First-principles data

formula & space group & system & theory & remark & result \\
\hline
amorphous Hf2Si2O5N2 & - & reaction Hf-N + NH3 → Hf-NH2 + H-N of one molecule with one Hf-N bond, at one 2.38 Å bond picked as typical, with the attacked Hf bonded to 4 O and 2 N, and the leaving N to 2 Si and 2 Hf at angles of 94°, 96° and 141° to the bond & PBE0-D3(BJ) on r2SCAN+rVV10 geometries & a learned potential made the glass; the highest of 2 saddles & calculated Γ-point band gap of the cell at the transition state 4.89 eV \\
gaseous Mo(C4H6)(CO)4 & - & C4H6: butadiene & ωB97M-V//PBE0-D3(BJ) & - & ground-state spin multiplicity (2S+1) 1 \\
OH-terminated a-WO3 (4.1 OH/nm²) as a model for tungsten native oxide & - & reaction O-H* + MoO2Cl2 → O-MoO2Cl* + HCl at a full inhibitor layer of (dimethylamino)trimethylsilane (bound by SiMe3(NMe2) + H* → SiC3H9* + C2H7N; 2.7 per nm²), less one molecule per cell,, 1.46 nm² surface unit cell, gas-phase pressure of 10 Pa & transition-state theory on HSE06-D3(BJ)//r2SCAN+rVV10 & not checked against measurements; one patch of a glass that a learned potential made; with estimated vibrations & base-10 logarithm of the per-site net rate in s⁻¹ at 250 °C, assuming no competing reactions -7.6; base-10 logarithm of the per-site net rate in s⁻¹ at 400 °C, assuming no competing reactions -6.1; base-10 logarithm of the per-site net rate in s⁻¹ at 550 °C, assuming no competing reactions -5.2 \\
gas-phase dissociation Zr(MeCp)(OMe)⁻ → Zr(MeCp) + OCH3⁻ & - & - & ωB97M-V//ωB97X-D3(BJ) & not checked against measurements; a ground state's spin is unsure & E_diss at 0 K 4.14 eV \\
cubic Pb3Sr & Pm-3m & relaxed using the r2SCAN functional & PBEsol + Boltzmann transport with a constant mean free path & the same calculation in r2SCAN missed its lab check; the lattice has imaginary phonons at 295 K in one or more functionals & ordinary Hall coefficient for ωcτ ≪ 1 at 295 K (RH < 0 for electrons) -24.1 ×10⁻¹⁰ m³/C \\
cubic TiN & Fm-3m & square-microfaceted, densely packed step (type A) on the (111) surface, terminated by N atoms,, unreconstructed single-layer step, vicinal (223) surface, terrace width 12.0 Å, most stable edge termination in PBEsol at mid-range chemical potentials, lowest-coordinated atom 3-fold N, deficit of 0.33 N atoms per period relative to bulk plus terraces, for the 5-fold coordinated Ti atom (cutoff 2.53 Å) & DFT (PBEsol) & - & displacement u⊥ from the bulk lattice site (normal to the vicinal plane, positive outwards) -0.10 Å; average change from bulk in the lengths of bonds to neighboring atoms -4.2 %; εd − EF (occupied states only) -3.50 eV \\
gaseous AlH3(PMe3)⁻ & - & doublet, in loosely held pieces, anion of: trihydrido(trimethylphosphine)aluminium & ωB97X-D3(BJ) & the ion is at best metastable & d_min(Al–H) 1.639 Å; Al–P distance 4.960 Å \\
MoCl5 on the siloxane-terminated α-quartz SiO2(0001) surface & - & molecular adsorption, coverage 0.70 nm⁻² & ωB97M-V//r2SCAN+rVV10 & not checked against measurements & adsorption energy E_ads (negative = exothermic) -0.53 eV \\
amorphous InGaZnO4 of low density (5.24 g/cm³) & - & In atom (with a share of the trapped electrons; neighbours O at 2.10, 2.14, 2.16 and 2.55 Å; nearest metal Ga at 2.70 Å; 3.01 Å from the defect) at interstitial H (charge -1; as a hydroxyl; nearest metals Zn at 2.4 Å, Zn at 2.4 Å, Ga at 2.7 Å, In at 3.0 Å and Zn at 3.4 Å) & LAK on r2SCAN geometries & such values missed their lab check, which had only other elements; a learned potential made the glass; metals trap two of the electrons, and in HSE06 such forms are almost never as stable as charge +1; includes a lasting rearrangement of the glass & QCC C_Q for In-115 -315 MHz; electric field gradient asymmetry parameter 0.23 \\
the reaction Ta(N(CH3)2)3(NH3)* → Ta(N(CH3)2)3* + NH3* on N-terminated ε-TaN(10-11) & - & - & harmonic transition-state theory on optB88-vdW//rev-vdW-DF2 & the same calculation in rev-vdW-DF2 missed its lab check on barriers & 200 °C forward rate constant, log10(k/s⁻¹) 8.1; 300 °C forward rate constant, log10(k/s⁻¹) 9.1; 400 °C forward rate constant, log10(k/s⁻¹) 9.9; log₁₀(k_−1/s⁻¹), reverse step, per site with θ = 1 for each reacting adsorbate, T = 300 °C -1.9 \\
elementary step SiI3CH2CHCH2* → SiI2CH2CHCH2* + I* on the Ni-terminated (100) surface of δ-Ni2Si (axes b < a < c) & - & - & harmonic transition-state theory on rev-vdW-DF2 & this method missed its lab check on barriers & 200 °C forward rate constant, log10(k/s⁻¹) 8.5; 300 °C forward rate constant, log10(k/s⁻¹) 9.2; 400 °C forward rate constant, log10(k/s⁻¹) 9.7; log₁₀(k_−1/s⁻¹), reverse step, per site with θ = 1 for each reacting adsorbate, T = 300 °C -10.9; log10 of the reactive sticking coefficient at 300 °C 0.0 \\
isolated neutral Cl–Tl atom pair & - & lowest unrestricted SCF solution located & scalar-relativistic r2SCAN & - & expectation value of the total spin-squared operator S² at r = 0.3 Å 2.01; expectation value of the total spin-squared operator S² at r = 0.35 Å 2.00; expectation value of the total spin-squared operator S² at r = 0.4 Å 2.01; expectation value of the total spin-squared operator S² at r = 0.45 Å 2.03; expectation value of the total spin-squared operator S² at r = 0.5 Å 2.01; expectation value of the total spin-squared operator S² at r = 0.6 Å 2.00 \\